Compound; Space group; Functional; Remark; Formation enthalpy [eV per atom]
monoclinic TiGeSi; C2/c; RPBE; doubtful: it includes the strain energy of another functional's geometry; -0.42
hexagonal GaScO3; P6_3/mmc; GGA-PBEsol; -; -2.80